Computed values

DD-PBE0 run on interstitial hydrogen in low-density amorphous InGaZnO4 (5.53 g/cm³), number of atoms: 168, sample index: 7, Fermi level: CBM, reference: ½H2 (remark: a learned potential made the glass; not checked against measurements) finished: formation energy of the energetically most favourable site, charge +1 = -0.56 eV, E_form at the most stable site (q = -1, hydride only for q = -1) = -0.38 eV